Calculated properties

Crystal	Case	Method	Remark	Lowest unoccupied eigenvalue of the reacted slab, referenced to the vacuum level, with no gas-phase products present [eV]
Ge(111) surface with each topmost Ge atom bonded to one H atom	etch step (*Ge)GeH2Cl + HF(g) → *GeH + GeH2ClF(g) (HF breaking the last Ge-Ge back bond), cell area 1.25 nm²	HSE06-D3(BJ)//r²SCAN+rVV10	its k-points omit Γ, so the gap may be too wide	-3.04